orthorhombic Mn₂TiO₅ [No. 63] | r2SCAN+U | formation energy -2.4 eV atom⁻¹
AgIrO3 [Pmma] | r²SCAN | formation energy -0.6 eV atom⁻¹
Mg2ZnS3 [Cc] | r2SCAN+rVV10 | formation energy -1.4 eV atom⁻¹
orthorhombic La₅Ge₂Te₂ [No. 64] | r2SCAN+rVV10 | formation energy -1.3 eV atom⁻¹
orthorhombic Zr₆CuSi₈S₄ [No. 63] | r²SCAN | formation energy -1.1 eV atom⁻¹
tetragonal MgAl₆As₄Se₄ [No. 121] | r2SCAN+rVV10 | formation energy -0.8 eV atom⁻¹
Mg2Sn5Se12 [P2/m] | r2SCAN+rVV10 | formation energy -0.6 eV atom⁻¹
hexagonal W₅Re₂C₇ [No. 187] | r²SCAN | formation energy 0.0 eV atom⁻¹
HfTi14Sn4TcO40 [P-1] | r²SCAN | formation energy -2.9 eV atom⁻¹
Zr3Zn3N [Fd-3m] | r²SCAN | formation energy -0.8 eV atom⁻¹
tetragonal KLa₃S₂F₆ [No. 99] | r²SCAN | formation energy -3.7 eV atom⁻¹
tetragonal TaMnNi₂Pt₄ [No. 139] | r²SCAN | formation energy -0.6 eV atom⁻¹